First-principles data

compound; space group; system; functional; remark; result; experiment
orthorhombic Lu2WO6; P2_12_12_1, #19; Lu interstitial (Lu_i); DD-RSH-CAM; further charges may be stable; "(3+/2+) triple donor level above the valence band 4.08 eV; (3+/2+) triple donor level below the conduction band 2.07 eV; (2+/+) double donor level above the valence band 4.44 eV; (2+/+) double donor level below the conduction band 1.71 eV"; -
scheelite-type LuVO4; I4_1/a, #88; substitutional Mg on the Lu site (Mg_Lu); HSE; -; "(+/-) transition level above the valence band 1.02 eV; (+/-) transition level below the conduction band 3.16 eV"; -
theta-Al2O3; -; substitutional Mg on the Al site (Mg_Al), Wyckoff position 4i (0.34, 0, 0.18); HSE; further charges may be stable; "(0/-) acceptor level above the valence band 0.60 eV; (0/-) acceptor level below the conduction band 5.98 eV"; Al2O3 (phase not stated): defect level above the valence band 0.7 eV (for Mg, acceptor on Al site, hole release energy), defect level above the valence band 0.7 eV (for Mg, acceptor, Al site, hole emission energy, thermal annealing kinetics)
diamond cubic Si; Fd-3m, #227; Al-Pt pair (Al_Si–Pt_Si); HSE; -; "(+/0) donor level above the valence band 0.34 eV; (+/0) donor level below the conduction band 0.80 eV; (0/-) acceptor level above the valence band 0.65 eV; (0/-) acceptor level below the conduction band 0.49 eV"; -